Computed values

Within HSE06, C on Si's site near the interface of nitrided SiO2 on the polar faces of 4H-SiC (1.1 Å into the 4H-SiC from interface 2, the C face, (000-1), of 4H-SiC against nitrided SiO2, at a site bonded to 2 C + 2 N) (remark: one site in one model; includes a wider rearrangement of the stack; its rebonding leaves an atom further out short of a bond; not converged with the cell's size; this method missed its lab check) is found to have a Franck–Condon level for +1 → +2 above the valence band top of 4H-SiC of 0.13 eV, a Franck-Condon shift in the final state of the +1 → +2 charge transition of 0.74 eV and a total mass-weighted displacement, +2/+1 of 1.7 amu^½ Å.